At the rev-vdW-DF2 level, CO-precovered Ir(111) (7.8 CO per nm²) with adsorbed CH$_2$CO (surface cell area 1.03 nm²) (remark: the layer rearranges into a higher form than its reference, and a lower one may exist) shows a net QTAIM charge on the adsorbate of -0.22 e, a work function shift upon adsorption of 0.01 eV and a highest harmonic vibrational frequency of the adsorbate of 3021 1/cm. According to r2SCAN ΔSCF on r2SCAN+rVV10 geometries, a C atom (in C8H8O2Ru; bonded to H, 2 C and Ru; one of 4 alike) of reacted tricarbonyl(1,3-cyclohexadiene)ruthenium (split into C8H8O2Ru (on W) and CO (on W)) on clean (110) surface of tungsten (coverage = 0.88/nm2) (remark: its lab check passed, but had no case like this; other products may be lower) has an E$_B$(C 1s) (E$_F$ = 0, calibrated to one experimental line) of 283.68 eV. At the PBEsol ΔSCF on r2SCAN+rVV10 geometries level, a C atom (in C5HF6O2; bonded to 3 F and C; one of 2 alike) of reacted hexafluoroacetylacetone (enol) (split into C5HF6O2 (on Ga) and H (on O)) on amorphous InGaZnO4 with 6.9 OH per nm² (coverage 0.86 per nm²) (remark: its lab check passed, but had no case like this; one small patch, and a learned potential made the glass; the surface is metastable, as it has a lower form; other products may be lower; less sure, as electrons probably drifted into a level that the hole pulls down) shows a C 1s BE (vs. E$_{vac}$ of the adsorbate-free surface, one-point calibration to experiment) of 297.26 eV. At the transition-state theory with Eckart tunneling on CCSD(T)//ωB97X-D3(BJ) level, the insertion MoOCl$_3$(g) + SiCl$_2$(g) → MoO(SiCl$_3$)Cl$_2$(g) (remark: the same calculation in ωB97M-V missed its lab check on rates; in ωB97M-V at 300 °C it's limited by collisions, so only an upper bound; overstated, as the saddle lies below the reactants; may be far slower at low pressure; its basis overbinds saddles with such heavy atoms, so the barrier is probably too low) shows a decadic logarithm of the reaction rate constant in cm³ per molecule per second at 100 °C in the high-pressure limit of -9.6, a decadic logarithm of the reaction rate constant in cm³ per molecule per second at 200 °C in the high-pressure limit of -9.5, a decadic logarithm of the reaction rate constant in cm³ per molecule per second at 300 °C in the high-pressure limit of -9.5 and a decadic logarithm of the reaction rate constant in cm³ per molecule per second at 400 °C in the high-pressure limit of -9.4. According to transition-state theory on rev-vdW-DF2//r2SCAN+rVV10, the reaction SiH2Cl* → SiH2* + Cl* (decomposition of an adsorbed fragment; the group's Cl moves to a surface Si atom that is three or more bonds from its site, and its Si atom bonds to a surface Si atom that is two bonds from its site) at the two atoms of one dimer (Si-SiH2Cl and Si-Cl) on otherwise bare Si(001)-2×1 with one P atom in the nearest like top site that isn't bonded to the site (2.36 nm² surface cell) (remark: r2SCAN+rVV10 missed its lab check on barriers; a state with two lone dangling bonds may have a lower, spin-polarized form) has a log10[k(400 °C)/s⁻¹], starting from the first state of the path of 8.2, a log10[k(600 °C)/s⁻¹], starting from the first state of the path of 9.0, a log10[k(800 °C)/s⁻¹], starting from the first state of the path of 9.6 and a log10[k(1000 °C)/s⁻¹], starting from the first state of the path of 9.9. According to rev-vdW-DF2, the reaction cod* + O* → cyclo[CCH2CH2CHCHCH2CH2CH]* + OH* on Ru(0001) (cod: 1,5-cyclooctadiene) (remark: this method missed its lab check) has a transition-state energy relative to the separately adsorbed reactants of 1.26 eV. According to HSE06 on r2SCAN geometries, a Zn atom (bonded to 4 O; 3.15 Å from the defect) at interstitial H (charge -1; as H on metal; nearest metals Zn at 1.7 Å, In at 1.9 Å, Zn at 2.8 Å, Zn at 2.9 Å and Zn at 3.2 Å) in amorphous indium gallium zinc oxide with an atomic ratio of In:Ga:Zn = 1:3:6 (remark: such values missed their lab check; a learned potential made the glass; usually not the lowest form at this charge) has a ⁶⁷Zn NQCC (C_Q) of 27.6 MHz. According to HSE06 hybrid DFT, an O vacancy in a stack of amorphous HfO2 between TiN(111) electrodes with 5.2 more O per nm² (1.6 Å from the electrode's outer plane at interface 2, at a site bonded to 3 Hf + 3 Ti, 8.6×10¹³ per cm²) (remark: one site in one model; run without spin; only its sign was checked against measurements) has a ΔΦ$_B$,n (> 0 when the effective work function increases) of -0.24 eV. At the r2SCAN+rVV10 level, the reaction OctPO3H2 → C8H18O3P* + H* (by C-H scission; OctPO3H2 = octylphosphonic acid) on bare copper(111) (1.48 nm² supercell) (remark: this method missed its lab check on barriers; crowded by its periodic images) shows an activation barrier from the adsorbed state of 1.62 eV and an E$_{TS}$ relative to the separated reactants of -0.24 eV. At the r2SCAN on r2SCAN+rVV10 geometries level, an O atom (in C10H25HfN2O; bonded to C and Hf; accepting an H bond from O) of the adsorbed product of the step O-Hf(NEtMe)3* + tBuOH → O-Hf(NEtMe)2(OtBu)* + HNEtMe (earlier: Hf(NEtMe)4 binds at O-H and loses NEtMe as HNEtMe) on hydroxylated α-cristobalite SiO$_2$(101) (single silanols, 4.9 OH/nm²) (coverage = 0.61/nm2) (remark: the product may have lower forms) shows a Q$_{Bader}$ of O (ground state) of -1.22 e, a Bader charge on core-ionised O, counting the hole's positive charge of -0.72 e and a Bader electrons gained by the adsorbate upon core-hole creation (overestimates the charge transfer) of 0.13. At the rev-vdW-DF2 level, CCCHO(ads) on Mo(111) (remark: this method missed its lab check) shows a ΔE$_{form}$ with CH$_4$, H$_2$O and H$_2$ gases as the energy reference of 2.17 eV. According to ωB97M-V//ωB97X-D3(BJ), the gas-phase dissociation Ni(CO)3(NMe3)⁻ (in loosely held pieces) → Ni(CO)2(NMe3)⁻ + CO (remark: not checked against measurements; the double hybrid and the other functionals disagree) has a fragmentation energy at 0 K of 1.54 eV. At the r2SCAN meta-GGA level, diffusion of the pair of substitutional Ge and a vacancy on Si sites along the Σ5 (001) twist grain boundary in diamond-cubic Si (charge state 0) (remark: not checked against measurements; a lower path may exist) shows a diffusion barrier along [$\bar{1}$30] of 2.42 eV. According to r2SCAN+rVV10//rev-vdW-DF2, SiCl$_3$N(CH$_3$)$_2$* → N(CH$_3$)$_2$* + SiCl$_3$* on Si-terminated tetragonal MoSi$_2$(112) (remark: not checked against measurements) has a ΔE$_{rxn}$ (species adsorbed separately) of -0.85 eV. According to DD-RSH-CAM, Ge on Sb's site in rhombohedral Sb2Te3 [R-3m] has a d$_{NN}$(Ge–Te) at q = -1 of 2.88 Å and an off-center displacement of Ge (charge state -1) of 0.01 Å. At the DFT-LDA level, wurtzite-structure GaN containing 8.33 at.% zinc and 8.33 at.% hafnium relative to total cations ((0001) layer biaxially strained by -2%, one Ga$_{40}$Zn$_4$Hf$_4$N$_{48}$ quasirandom cell, no configurational averaging) (remark: not checked against measurements) shows a stiffened longitudinal acoustic velocity along c of 7.52 km/s. According to r2SCAN+rVV10, the etch step *GaCl + HCl(g) → *GaCl-Cl + H (on 1 N) (HCl splitting its H-Cl bond) on GaN(0001), with three Cl for every four top Ga atoms (initial d(N–Ga) = 1.93, 1.94, 1.95, 1.98 Å at one N site, 1.05 nm² supercell) (remark: not checked against measurements; the polar slab has an unscreened field) has an E$_{ads}$ before reaction (negative = bound) of -0.20 eV and a reaction energy with the separated reactants as the zero of energy of 0.77 eV. At the r2SCAN meta-GGA level, Ru on Al's site in zinc-blende AlP [F-43m] (remark: the spin is unsure) shows a number of unpaired electrons in the +1 charge state of 0.0, a number of unpaired electrons in the 0 charge state of 1 and a Ru site-projected magnetic moment inside the PAW augmentation sphere, defect charge 0 of 0.53 μ_B. According to ωB97M-V//ωB97X-D3(BJ), the gas-phase dissociative electron attachment e⁻ + SiF3(OtBu) → SiF2(OtBu) + F⁻ (remark: not checked against measurements) has a thermochemical threshold at 0 K of 3.74 eV. At the LDA on r2SCAN+rVV10 geometries level, O_N at the 180° (21$\bar{3}$0) domain wall in wurtzite AlN (defect of charge +1, one per 83 Å² of domain wall, +4% biaxial strain at right angles to the polar axis, IDB* advancing by moving its pre-existing kinks (one every 2½ cells)) (remark: not checked against measurements; uncorrected for its images' field, which can attract the wall) shows an activation energy for the domain wall to step through the defect (easier direction) of 0.456 eV, a barrier to the wall stepping through the defect in the less favourable direction of 0.456 eV, a ΔE$_{barrier}$ for the DW to pass the defect, overall, easier direction of 0.696 eV and an overall barrier to wall passage through the defect, higher-barrier direction of 0.732 eV. At the r2SCAN+rVV10 level, wurtzite AlN with Ti on 2.08% of the cation sites and C on 2.08% of the anion sites (stress-free, one quasi-random Al47TiCN47 cell) shows a κ$_⊥$ (static, perpendicular to c, fixed strain) of 7.92 and a static dielectric constant along c at fixed strain of 9.59. At the HISS level, missing O atom with H added, near the boundary of amorphous HfO$_2$ on amorphous In$_2$O$_3$ (6.5 Å from interface 1 on the amorphous In$_2$O$_3$ side) (remark: one site in one model; one charge is only metastable; the glass itself may hold the carrier; the passivant doesn't stay bonded at the defect; a nearby site is lower; a lower state of another sort isn't counted; its depth differs with its charge; the same calculation in HSE06 missed its lab check) shows a thermodynamic transition level ε(+3/+1) relative to the valence band maximum of amorphous In$_2$O$_3$ of 3.35 eV. According to harmonic transition-state theory on r2SCAN+rVV10//rev-vdW-DF2, the reaction cyclo[C(CH3)(SiCl)CHCHCHCH]* → (MeCp)* + SiCl* on Si-terminated PtSi(011) (axes b < a < c) (remark: the same calculation in rev-vdW-DF2 missed its lab check on barriers; the surface itself rearranges; no saddle, as the path falls straight to the products) has a decadic logarithm of the forward rate coefficient in s⁻¹ at 200 °C of 4.7, a decadic logarithm of the forward rate coefficient in s⁻¹ at 300 °C of 6.4 and a decadic logarithm of the forward rate coefficient in s⁻¹ at 400 °C of 7.6. At the B2GP-PLYP-D3(BJ)//ωB97X-D3(BJ) level, the gas-phase dissociative ionization e⁻ + RuCp2 → RuCp + Cp⁺ + 2 e⁻ (remark: not checked against measurements) shows a thermochemical threshold at 0 K of 14.48 eV. At the r2SCAN+rVV10 level, the reaction SiHCl3(g) → SiHCl2* + Cl* (dissociative adsorption; SiHCl2 goes to the C atom and Cl to the Si atom) at the two atoms of one dimer (bare Si and bare C) on otherwise H-covered Si(001)-2×1 (2.36 nm² cell) (remark: not checked against measurements) shows an E$_{ads}$ before reaction (negative = bound) of -0.39 eV and a reaction energy with the separated reactants as the zero of energy, to the product of -2.50 eV. According to RPBE-D3//r2SCAN+rVV10, CO2 adsorbed on Si0.5Ge0.5(100), with OH on each dimer's Si and H on its Ge, on alternate sides of the row (coverage 0.82 per nm², intact) (remark: not checked against measurements; one random arrangement of the alloy; at best metastable, as a reacted form is lower in r2SCAN+rVV10) has an adsorption energy, negative when adsorption is favourable of -0.27 eV. At the LC-ωPBE + transition-state theory with a kT/h prefactor level, a C dangling bond (backed by three Si) near the interface of SiO2 on the polar faces of 4H-SiC (0.8 Å into the 4H-SiC from interface 2, the C face, (000-1), of 4H-SiC against SiO2, total charge 0, reaction: among the atoms of C• + HCl, a step that breaks Cl-H and forms Si-Cl and O-H) (remark: one path at one site in one model; a more direct path may be much lower; not checked against measurements) shows a base-10 logarithm of the zero-point-corrected forward rate in s⁻¹ at 125 °C of -7.6, a base-10 logarithm of the zero-point-corrected forward rate in s⁻¹ at 400 °C of 1.0, a log10(k$_{reverse}$ [s⁻¹]) at 125 °C, incl. ZPE of 9.7 and a log10(k$_{reverse}$ [s⁻¹]) at 400 °C, incl. ZPE of 11.2. According to r2SCAN meta-GGA, an O atom (bonded to 3 In and 1 Ga; 3.34 Å from the defect) at interstitial H (charge -1; as H on metal; nearest metals Zn at 1.7 Å, In at 1.9 Å, In at 3.0 Å, In at 3.3 Å and Ga at 3.4 Å) in amorphous indium gallium zinc oxide with an atomic ratio of In:Ga:Zn = 3:1:1 (remark: not checked against measurements; a learned potential made the glass; usually not the lowest form at this charge; without the cell's charged background, about 0.2 eV higher per unit of positive charge; with the core hole its sign may differ) has an initial-state ΔBE(O 1s) vs. the O mean in the defect-free film of 0.66 eV and an O 1s binding energy shift in the initial-state approximation, relative to the same atom without the defect of -0.22 eV. According to RPBE//rev-vdW-DF2, adsorbed layer of N atoms on Al-terminated theta-CuAl$_2$(001) (surface cell area 1.46 nm²) (remark: not checked against measurements) has a ΔE$_f$ per adsorbate at 0.7 nm^-2 vs. N$_2$(g), mean of -1.15 eV. At the one-shot HSE06 on r2SCAN+rVV10 orbitals and geometries level, a freestanding rutile-type TiO$_2$ (P42/mnm) nanosheet with (001) faces and a thickness of 12 cation layers (adsorbate-free) (remark: not checked against measurements; the k-mesh can miss a band edge) shows an ionisation potential averaged over the two faces of 6.89 eV. According to ωB97X-D3(BJ), the gas-phase abstraction CoCl2 + CH3 → CoCl + CH3Cl has a charge on Co in the first product from Hirshfeld population analysis of 0.31 e, a distance between the newly bonded C and Cl atoms in the second product of 1.77 Å, a Mayer bond order of the new C-Cl bond in the second product of 0.97 and a charge on the carbon centre in the second product by Hirshfeld partitioning of -0.08 e. At the PBEsol ΔSCF on r2SCAN+rVV10 geometries level, a C atom (bonded to H and 2 C, and to Ti of the surface; one of 2 alike) of intact adsorbed thiophene on bare C54-TiSi2(001) (coverage 0.64 per nm²) (remark: not checked against measurements; the thin slab distorts; the surface is metastable, as it has a lower form) shows a core-level C 1s binding-energy shift (relative to C bonded to H and 2 C in gaseous thiophene, after adding the adsorbate-free surface's work function) of -2.29 eV.